Computed values

Substitutional N on the C site (N_C) in orthorhombic Ba₂C₃ [Pnnm, orthorhombic] was studied in the study of a defect (r²SCAN, against HSE06's band edges), where its formation energy of the defect with the Fermi level at mid-gap, under growth conditions that favour it equals -0.31 eV. Within the study of a defect (r²SCAN+rVV10, against HSE06's band edges, with one trapped carrier's self-interaction removed), substitutional N on the O site (N_O) in triclinic TeSe₃O [P1, triclinic] is found to have a formation energy of the defect with the Fermi level at mid-gap, under growth conditions that favour it of 2.18 eV. Within the study of a defect (r²SCAN, against HSE06's band edges), H at an interstitial site (Hᵢ) in monoclinic YCu₂ScTeSe₃ [Pm, monoclinic] is found to have a formation energy of the defect with the Fermi level at mid-gap, under growth conditions that favour it of 1.20 eV. Within the study of a defect (r²SCAN, against HSE06's band edges), substitutional Cl on the S site (Cl_S) in tetragonal Cd₄SeS₃ [I4/mmm, tetragonal] is found to have a formation energy of the defect with the Fermi level at mid-gap, under growth conditions that favour it of -1.06 eV. Substitutional Te on the I site (Te_I) in trigonal RbCa₂AsI₂ [P3̄m1, trigonal] was studied in the study of a defect (r²SCAN+rVV10, against HSE06's band edges, with one trapped carrier's self-interaction removed), where its formation energy of the defect with the Fermi level at mid-gap, under growth conditions that favour it equals 0.26 eV. Substitutional Zn on the Sc site (Zn_Sc) in monoclinic Mg₂ScSbN₄ [C2/c, monoclinic] was studied in the study of a defect (r²SCAN+rVV10, against HSE06's band edges), where its formation energy of the defect with the Fermi level at mid-gap, under growth conditions that favour it equals 0.51 eV. Interstitial H in LiCaAs [P4/nmm] was studied in the study of a defect (r²SCAN+rVV10, against HSE06's band edges), where its formation energy of the defect with the Fermi level at mid-gap, under growth conditions that favour it equals 0.92 eV. Au at an interstitial site (Auᵢ) in rhombohedral GaAl₃O₆ [R3, rhombohedral] was studied in the study of a defect (r²SCAN, against HSE06's band edges), where its formation energy of the defect with the Fermi level at mid-gap, under growth conditions that favour it equals 10.20 eV and its gold interstitial defect formation energy relative to the pure element, with the Fermi level at midgap equals 10.20 eV. Within the study of a defect (r²SCAN+rVV10, against HSE06's band edges), substitutional B on the C site (B_C) in T2-MgAl₂C₂ is found to have a formation energy of the defect with the Fermi level at mid-gap, under growth conditions that favour it of 1.15 eV. Within the study of a defect (r²SCAN, against HSE06's band edges, with one trapped carrier's self-interaction removed), Li on Mg's site in MgGeP2 [Pca21] is found to have a formation energy of the defect with the Fermi level at mid-gap, under growth conditions that favour it of 0.70 eV. Within the study of a defect (r²SCAN, against HSE06's band edges), substitutional P on the S site (P_S) in monoclinic Li₂AgGaSiS₅ [P2₁, monoclinic] is found to have a formation energy of the defect with the Fermi level at mid-gap, under growth conditions that favour it of 1.09 eV. H at an interstitial site (Hᵢ) in orthorhombic HgIn₄Se₃ [Pmn2₁, orthorhombic] was studied in the study of a defect (r²SCAN+rVV10, against HSE06's band edges), where its formation energy of the defect with the Fermi level at mid-gap, under growth conditions that favour it equals 1.07 eV. Substitutional P on the S site (P_S) in orthorhombic MgBeS₂ [Pna2₁, orthorhombic] was studied in the study of a defect (r²SCAN, against HSE06's band edges), where its formation energy of the defect with the Fermi level at mid-gap, under growth conditions that favour it equals 0.83 eV. Within the study of a defect (r²SCAN, against HSE06's band edges), H at an interstitial site (Hᵢ) in pyrochlore In₂Si₂O₇ is found to have a formation energy of the defect with the Fermi level at mid-gap, under growth conditions that favour it of 0.71 eV. Within the study of a defect (r²SCAN+rVV10, against HSE06's band edges), H at an interstitial site (Hᵢ) in rhombohedral RhSiSe₃ [R3̄, rhombohedral] is found to have a formation energy of the defect with the Fermi level at mid-gap, under growth conditions that favour it of 1.46 eV. Substitutional Ni on the Cu site (Ni_Cu) in tetragonal NaLi₅Cu₄Be₅Sn₄SiS₂₀ [I4̄, tetragonal] was studied in the study of a defect (r²SCAN, against HSE06's band edges), where its formation energy of the defect with the Fermi level at mid-gap, under growth conditions that favour it equals 0.83 eV.